{"compound": "monoclinic Sn5CdSe6", "space_group": "C2/m", "method": "MACE-MPA-0 (machine-learned potential)", "shear modulus (VRH average) [GPa]": 18.20, "polycrystalline Young's modulus (Hill) [GPa]": 48.37, "Hill-averaged Poisson ratio": 0.329, "speed of sound (longitudinal, polycrystalline) [km s⁻¹]": 3.437, "transverse elastic wave velocity in the polycrystal [km s⁻¹]": 1.735, "Debye temperature Θ_D from the average sound velocity [K]": 193.0}